| formula | space group | system | method | remark | result |
|---|---|---|---|---|---|
| YNiGe2 | Cmcm | (100) surface, 8.1 Å film | MACE-MPA-0 (machine-learned potential) | - | E_surf 1.19 J m⁻² |
| Ba2Pd6SiP | R-3m | neutral Ba vacancy, 30-atom cell | r2SCAN+SOC | - | near-Fermi-level density of states (DOS, window half-width ≈ 0.4 eV) 0.317 states/eV per atom |
| Hf2IrSi2 | P4/mbm | - | rMS-RPBEl | - | near-Fermi-level density of states (DOS, window half-width ≈ 0.4 eV) 0.346 states/eV per atom |
| IrCo₄Ag₃ (112̄0) surface | P3m1 | film thickness 4.0 Å | r2SCAN+rVV10 | doubtful | spin polarization near the Fermi level -34.85 % |
| SrCuSn2 | - | (001) film, about 9 Å thick, with Ge for the outermost Sn | optPBE-vdW | - | work function Φ 4.00 eV |
| ordered Sr₂PCl₀.₅Br₀.₅ | P2/m | - | hybrid DFT (HSE06) | - | mean separation ⟨d⟩ between phosphorus and its 6 closest neighbors 2.994 Å |
| TaPd₃ | Pmmn | - | PET-OMat-S (machine-learned potential) | - | polycrystalline shear modulus in the Voigt-Reuss-Hill approximation 81.20 GPa; polycrystalline Young's modulus (Hill) 215.7 GPa; νH 0.328; vL (polycrystal) 4.871 km s⁻¹; vt (polycrystal) 2.465 km s⁻¹; Debye temperature (elastic) 329.7 K |
| ordered CdS₀.₆Te₀.₄ | Cm | neutral cadmium antisite on the tellurium site (site 1 of 2), 30-site supercell, all Δμ = 0 relative to the elemental phases | vdW-DF3-opt2 | doubtful: it includes the strain energy of another functional's geometry | E_form 2.43 eV |
| Zr3PdZn8 | Cm | neutral Zn vacancy (site 1 of 4), 36-atom cell | DFT (LDA) | - | near-Fermi-level density of states (DOS, window half-width ≈ 0.4 eV) 0.620 states/eV per atom |
| AuGeP₂ | I4̄2d | neutral germanium antisite on the phosphorus site, 32-site supercell, all Δμ = 0 relative to the elemental phases | DFT-PBEsol | - | E_form 0.18 eV |
| B₅P₂AsSb₂ (112̄0) surface | R3m | film thickness 3.4 Å | MACE-MPA-0 (machine-learned potential) | - | E_surf 0.61 J m⁻² |
| ScNiAl | P31m | - | HSEsol | - | near-Fermi-level density of states (DOS, window half-width ≈ 0.4 eV) 0.519 states/eV per atom |
| Ba₂PI (112̄0) surface | R3̄m | film thickness 9.4 Å | hybrid DFT (HSE06) | - | mean nearest-neighbour (NN) spacing 3.164 Å; film thickness measured between the outermost atomic centers 7.048 Å; shortest nearest-neighbor distance 3.014 Å |
| RhPt₂Pd₈ (001) surface | C2/m | film thickness 11.8 Å | BLYP | - | near-Fermi-level density of states (DOS, window half-width ≈ 0.2 eV) 2.020 states/eV per atom |
| spinel Lu₂MnSe₄ | - | sulfur-for-selenium substitution, 6.25% S doping | DFT-PBEsol | - | M_tot per cell 20 μ_B; largest single-site spin moment (m_max) 4.246 μ_B |
| La₃Sb₂S | P3̄m1 | neutral sulfur monovacancy, 24-site supercell, all Δμ = 0 relative to the elemental phases | hybrid DFT (HSE06) | doubtful: it includes the strain energy of another functional's geometry | E_form 4.88 eV |
| Zn₃Ga₅ | R3̄m | neutral gallium monovacancy (next to 2 Ga and 4 Zn), 32-atom host supercell, Ga-rich regime | hybrid DFT (HSE06) | doubtful: it includes the strain energy of another functional's geometry | E_form 0.18 eV |
| Rb4GaI5 | I4 | (100) surface, 5.6 Å film | DFT (r2SCAN) | - | CBM depth below vacuum 2.16 eV |
| ScNbGe | - | slab model of the (001) surface, thickness: approx. 7 Å, indexing: ordered cell | DFT-PBEsol | - | near-Fermi-level density of states (DOS, window half-width ≈ 0.2 eV) 0.949 states/eV per atom |
| Ta4GeSi | - | (101) film, about 8 Å thick, with Ti for the outermost Ge | DFT (r2SCAN) | - | work function Φ 3.99 eV |
| Al₂SiS | I4̄2d | - | MS-PBEl | - | reciprocal of the direction-averaged inverse hole effective mass 0.639 m_e |
| CaAuBi | Cmc2₁ | cadmium-for-gold substitution, substitution level 1/8 | DFT-PBEsol | - | energy of substitution 0.98 eV |
| YTa₃N₆ | P2₁/m | phosphorus-for-nitrogen substitution (site 1 of 6), 4.17% P doping | RS-DDH+SOC | - | computed largest energy gap near the Fermi level 0.839 eV; computed energy separation between the highest filled and lowest empty states 0.839 eV |
| LaAuInGa₂ | Imm2 | - | DFT (LDA) | - | computed energy band gap 0.00 eV |